Simulation summary

When Ba2Mg2Zn15 (space group R-3m, No. 166) is calculated with r²SCAN, the plasma frequency is 3.71 eV, the rms Fermi velocity ⟨v_F²⟩^(1/2) is 4.96 ×10⁵ m/s, the ρ_0λ product is 19.5 ×10⁻¹⁶ Ω m², the ħω_p,min is 3.71 eV, the highest plasma frequency ω_p in any direction is 3.72 eV and the resistivity scaling figure of merit ρλ for the best axis is 19.2 ×10⁻¹⁶ Ω m².
We ran r²SCAN+U on Ba2ZrWO6 (space group I4/mmm, No. 139) and found that its minimum W–O interatomic distance is 2.02 Å, its minimum Zr–O interatomic distance is 2.09 Å and its minimum Ba–O interatomic distance is 2.91 Å.
We ran r²SCAN on Ti7Bi4 (space group C2/m, No. 12) and found that its electronic density of states at the Fermi level N(E_F) is 0.61 per eV per atom.
When AgCrHfS4 (space group Imma, No. 74) is calculated with r²SCAN, the volume is 20.4 Å3/atom.
When YNi4Sn (space group Cmmm, No. 65) is calculated with r²SCAN, the electronic density of states at the Fermi level N(E_F) is 0.79 per eV per atom.
We ran r²SCAN on Na2SrV4O12 (space group P4/nbm, No. 125) and found that its electron effective mass m_n* (density of states) is 27 m_e, its 300 K effective density of conduction-band states N_C is 3.6e+21 cm^-3, its energy offset of the second conduction band from the first is 0.00 eV, its effective mass of a hole (m*_h) is 4.8 m_e, its density of states effective mass of holes is 5.1 m_e and its N_v at room temperature is 2.9e+20 cm^-3.
We ran r²SCAN on Mg4In4Sn (space group I4/mmm, No. 139) and found that its real part ε_1 of the complex permittivity for 633 nm light is -34 and its absorptive part ε_2 of the complex permittivity for 633 nm light is 26.
When CaAu10Sn (space group Pmmm, No. 47) is calculated with r²SCAN, the shortest Au–Au distance is 2.73 Å, the minimum Au–Sn interatomic distance is 3.11 Å and the minimum Ca–Au interatomic distance is 3.20 Å.
We ran r²SCAN on Zn2Ga6Al (space group R3, No. 146) and found that its interband part of Im ε(ω) at a photon energy of 3 eV is 8.3 and its interband part of Im ε(ω) at a photon energy of 5 eV is 2.2.
We ran r²SCAN on Y4InSn3 (space group Pmm2, No. 25) and found that its ρ × λ (worst axis) is 55.7 ×10⁻¹⁶ Ω m².
When DyErAg2O4 (space group P-3m1, No. 164) is calculated with r²SCAN, the energy offset between the first and second valence bands is 0.00 eV.
When Sr3ZnPtO6 (space group R-3c, No. 167) is calculated with r²SCAN, the single-crystal elastic constant C11 is 203 GPa, the single-crystal elastic constant C12 is 81.8 GPa, the single-crystal elastic constant C13 is 69.4 GPa, the single-crystal elastic constant C33 is 246 GPa, the single-crystal elastic constant C44 is 50.6 GPa and the single-crystal elastic constant C14 is 1.9 GPa.